First-principles data

BAs (F-43m) with S on 1.56% of the As sites (5.7×10²⁰ cm⁻³), periodic array of neutral dopants, at the undoped r2SCAN lattice, no spin-orbit coupling
functional: LAK on r2SCAN geometries
remark: not checked against measurements
Fermi level relative to the conduction band minimum in the rigid-band model of the undoped host with the same number of electrons: 0.193 eV
rigid-band DOS at E_F of the host at the same n-type carrier concentration: 4.7e+21 per eV per cm³

BP (F-43m) with S on 1.56% of the P sites (6.7×10²⁰ cm⁻³), periodic array of neutral dopants, at the undoped r2SCAN lattice, no spin-orbit coupling
functional: HSE06 on r2SCAN geometries
remark: not checked against measurements
Fermi level relative to the conduction band minimum in the rigid-band model of the undoped host with the same number of electrons: 0.200 eV
rigid-band DOS at E_F of the host at the same n-type carrier concentration: 5.2e+21 per eV per cm³

wurtzite CdS (P63mc) with Al on 1.39% of the Cd sites (2.8×10²⁰ cm⁻³), periodic array of neutral dopants, at the undoped r2SCAN+rVV10 lattice, no spin-orbit coupling
functional: TASK on r2SCAN geometries
remark: not checked against measurements
Fermi level position above the CBM: 0.568 eV

MgZnO2 in space group Pmc2₁ doped to 2.6×10²¹ cm⁻³ with Si on the Mg sublattice (12.5% of sites), ordered alloy, periodic array of neutral dopants, at the undoped r2SCAN lattice, no spin-orbit coupling
functional: r2SCAN
remark: not checked against measurements
Fermi level relative to the conduction band minimum in the rigid-band model of the undoped host with the same number of electrons: 2.176 eV
rigid-band DOS at E_F of the host at the same n-type carrier concentration: 5.3e+21 per eV per cm³